Computed values

Ta4AuC2As (P-6m2), +1.6% biaxial strain in the (0001) plane, other dimensions held; r2SCAN; ΔE vs. the undeformed cell 11.15 meV atom⁻¹; average in-plane stress (σ_xx + σ_yy)/2 (tensile > 0) 7.425 GPa
orthorhombic VClBr₃ (Pmn2₁, orthorhombic), P = 1 GPa; r2SCAN+D3(BJ); spin polarisation near the Fermi level 100 %